Formula, Space group, Method, Result
Nb-Mo-Al compound Nb2MoAl, "P4_2/mmc, #131", PET-MAD-S 1.6 (machine-learned potential), volume per atom 16.8 Å^3/atom
yttrium gallium fluoride YGaF6, "Fm-3m, #225", revPBE0, computed E_g 9.78 eV